{"formula": "one CO2 molecule on free-standing monolayer h-BN with a triangular nine-atom hole (six B and three N) whose 9 rim atoms each carry one H", "case": "in its physisorption well", "xc": "r2SCAN+rVV10", "distance of its centre of mass from the sheet's mid-plane [Å]": 1.65, "lateral distance of its centre of mass from the defect's centre [Å]": 1.80, "acute angle between the molecule's axis and the sheet's normal [degrees]": 63, "Bader charge of the molecule [e]": -0.02, "shortest distance from the molecule's C to the sheet's N [Å]": 2.99, "shortest distance from the molecule's O to the sheet's H [Å]": 2.50}
{"formula": "one H2O molecule on free-standing graphene with a six-atom hole (one ring) whose 6 rim atoms each carry one H", "case": "at the transition state for passing through", "xc": "r2SCAN+rVV10", "distance of its centre of mass from the sheet's mid-plane [Å]": 0.00, "lateral distance of its centre of mass from the defect's centre [Å]": 0.04, "acute angle between the line from the molecule's O to the mean of its H and the sheet's normal [degrees]": 88, "Bader charge of the molecule [e]": 0.01, "shortest distance from the molecule's O to the sheet's H [Å]": 1.87, "shortest distance from the molecule's H to the sheet's H [Å]": 1.73}